GaAlP$_{2}$ (Pmc2$_{1}$, orthorhombic), +2.4% uniaxial strain along [001] by PBE => hole mass (harmonic mean over directions) 0.322 m_e, energy relative to the unstrained cell 5.766 meV/atom, uniaxial stress, positive in tension 3.704 GPa
Sc$_{2}$BN$_{3}$ (P6$_{3}$mc, hexagonal) by BLYP (remark: doubtful) => hole mass (harmonic mean over directions) 4.756 m_e
SnSSe (Cc, monoclinic), -0.8% uniaxial strain along [010] by GLLB-SC (remark: doubtful) => hole mass (harmonic mean over directions) 0.667 m_e
Zn5S2Se3 (I-4m2), +1.5% biaxial strain in the (100) plane by WC => hole mass (harmonic mean over directions) 0.244 m_e
HfZrTi$_{2}$S$_{8}$ (Cmm2, orthorhombic), +2% biaxial strain in the (001) plane by GFN1-xTB (tight binding) => hole mass (harmonic mean over directions) 0.312 m_e, energy relative to the unstrained cell 6.463 meV/atom, mean in-plane stress, positive in tension 2.494 GPa
WMo$_{3}$Te$_{8}$ (Imm2, orthorhombic) by PBE (remark: doubtful) => hole mass (harmonic mean over directions) 1.446 m_e
MgZnSi2As4 (I-4), -3.6% uniaxial strain along [110], other dimensions held by PW91 => hole mass (harmonic mean over directions) 0.232 m_e
BaCaZr$_{2}$O$_{6}$ (Cmmm, orthorhombic) by PBE => hole mass (harmonic mean over directions) 1.278 m_e
AuCsBr2Cl (No. 8), +1% biaxial strain in the (100) plane by PBEsol => hole mass (harmonic mean over directions) 0.126 m_e, energy relative to the unstrained cell 0.462 meV/atom, mean in-plane stress, positive in tension 0.284 GPa
BaSnZr$_{2}$O$_{6}$ (Pmm2, orthorhombic) by r2SCAN (remark: doubtful) => hole mass (harmonic mean over directions) 2.442 m_e
Al$_{2}$SeS (P$\bar{6}$m2, hexagonal) by PBE+D4 => hole mass (harmonic mean over directions) 0.490 m_e, shear modulus (Hill average) 21.47 GPa, Young's modulus (Hill average) 53.47 GPa, elastic constant C11 105.8 GPa, elastic constant C12 27.83 GPa
diantimony trioxide (Sb$_{2}$O$_{3}$) (Fdd2, orthorhombic) by PBE+D4 => hole mass (harmonic mean over directions) 1.087 m_e